{"compound": "strontium peroxide (SrO₂)", "space_group": "C2/c", "method": "r²SCAN shifted to the HSE06 gap", "long-wavelength refractive index": 1.73, "optical dielectric constant": 2.98, "real part of the complex refractive index at 589 nm": 1.74, "zero-frequency electronic birefringence Δn(0)": 0.155, "optical birefringence at 589 nm": 0.162, "ν_d": 53}
{"compound": "AuInGa₂", "space_group": "P2₁/m", "method": "r2SCAN meta-GGA", "nearest-neighbour Au–Ga distance [Å]": 2.65, "nearest-neighbour Au–In distance [Å]": 2.80}
{"compound": "BaAu2InS4", "space_group": "I222", "method": "r²SCAN+rVV10", "size of the In NMR quadrupolar coupling C_Q [MHz]": 11.4, "highest ν_NQR(In) [MHz]": 1.90, "zz component of the S electric-field-gradient tensor in its principal axis system [×10²¹ V/m²]": -13.1, "EFG asymmetry parameter η at the S site": 0.52, "size of the S NMR quadrupolar coupling C_Q [MHz]": 22.0, "highest ν_NQR(S) [MHz]": 11.5}
{"compound": "C₂₀H₂₀Cl₄I₂N₄", "space_group": "P1̄", "method": "r²SCAN+rVV10", "compression modulus [GPa]": 13}
{"compound": "Hf6CoBi2", "space_group": "P-62m", "method": "r2SCAN meta-GGA", "N(E_F) [per eV per atom]": 0.55}
{"compound": "LiTl₂MnCl₅", "space_group": "Cmc2₁", "method": "r²SCAN+U+rVV10", "ΔH_f [eV atom⁻¹]": -1.51}
{"compound": "Tl2Cu2GeTe4", "space_group": "Fmm2", "method": "r²SCAN+rVV10", "zz component of the Ge electric-field-gradient tensor in its principal axis system [×10²¹ V/m²]": 0.74, "EFG asymmetry parameter η at the Ge site": 0.79, "size of the Ge NMR quadrupolar coupling C_Q [MHz]": 3.51, "highest ν_NQR(Ge) [MHz]": 0.554}
{"compound": "LaAgAl₃", "space_group": "I4̄m2", "method": "r2SCAN meta-GGA", "La 5d orbital occupancy per atom": 2.3, "lanthanum 5d band centre (filled states only, Fermi level at zero) [eV]": -1.98, "La 4f orbital occupancy per atom": 0.1, "lanthanum 4f band centre (filled states only, Fermi level at zero) [eV]": -1.59, "Ag 4d orbital occupancy per atom": 9.7, "silver 4d band centre (filled states only, Fermi level at zero) [eV]": -5.44}
{"compound": "KMoO(P₂O₇)", "space_group": "P2₁/c", "method": "r²SCAN+U", "ΔH_f [eV atom⁻¹]": -2.39}
{"compound": "RbBrF₂", "space_group": "R3̄m", "method": "r2SCAN meta-GGA", "electron eff. mass (ab plane) [mₑ]": 1.7, "electron m* (∥ c) [mₑ]": 0.79}
{"compound": "Ag3NbS4", "space_group": "P-43m", "method": "r²SCAN+rVV10", "band-gap shift per unit pressure [meV/GPa]": -3.1, "calculated volume deformation potential of the band gap a_V [eV]": 0.08, "calculated rate of change of the minimum vertical gap with the natural logarithm of volume [eV]": 0.32, "bulk modulus [GPa]": 26.8}
{"compound": "CeIrGe", "space_group": "Pnma", "method": "r2SCAN meta-GGA", "interband ε_2 at 3 eV": 14, "interband ε_2 at 5 eV": 9.7}
{"compound": "K₃YU₂Te₆", "space_group": "C2/m", "method": "HSE06 hybrid DFT", "calculated energy band gap [eV]": 1.25}
{"compound": "La2NiSnN", "space_group": "P21/m", "method": "r2SCAN meta-GGA", "bulk resistivity times mean free path along the axis where the product is largest [×10⁻¹⁶ Ω m²]": 162}
{"compound": "PbBi₂O₆", "space_group": "P4₂/mnm", "method": "HSE06 hybrid DFT", "calculated energy band gap [eV]": 0.00, "expt.": "PbBi2O6 (PbSb2O6 type, P-31m): optical gap 1.92 eV (diffuse reflectance)"}
{"compound": "La2Ni4ZnSi3", "space_group": "P-4m2", "method": "r2SCAN meta-GGA", "N(E_F) [per eV per atom]": 0.55}